DFT results

InP (F-43m), ordered alloy with Sb on 1 of 8 P sites, neutral In8P7Sb cell of symmetry F-43m; r²SCAN (remark: good to about 1 Å³); (V_alloy − V_host) per Sb atom: 17.4 Å^3